Calculated properties

[DFT-r2SCAN] NbW3 [Immm, #71]: V/N = 16.3 A^3/atom